First-principles data

Compound  System  Method  r_Ta–C (breaking bond) [Å]  Order of the breaking tantalum-carbon bond from Mayer analysis  r_H–Si (breaking bond) [Å]  Order of the breaking hydrogen-silicon bond from Mayer analysis  Bond-forming Ta···Si distance [Å]  Ta–Si Mayer bond order (forming bond)
transition state of the gas-phase silylation TaH3Cp2 + SiH4 → TaH3(SiH3)Cp + CpH  singlet path  ωB97X-D3(BJ)  2.29  2.05  2.74  0.02  2.76  0.48